Simulation summary

Calculations on barium rhodium phosphide (Ba$_{6}$RhP$_{2}$) in C2/m, No. 12 with r2SCAN+rVV10 yield a convex hull distance ΔE$_{hull}$ of 38 meV/atom, a cohesive energy of 3.67 eV atom⁻¹, a density of states at the Fermi level of 0.14 per eV per atom, a bare Sommerfeld coefficient of 2.97 mJ/(mol K²) and a D$_{calc}$ of 3.90 g/cc.

Calculations on H₆LiMnSr₂ in Fm-3m, cubic with DFT-r2SCAN yield a convex hull distance ΔE$_{hull}$ of 40 meV/atom.

Calculations on In$_{6}$SnBi intermetallic in P4/mmm, No. 123 with DFT-r2SCAN yield a convex hull distance ΔE$_{hull}$ of 86 meV/atom.

Calculations on sodium manganese sulfide (NaMn$_{5}$S$_{8}$) in P1, No. 1 with DFT-r2SCAN yield a convex hull distance ΔE$_{hull}$ of 29 meV/atom.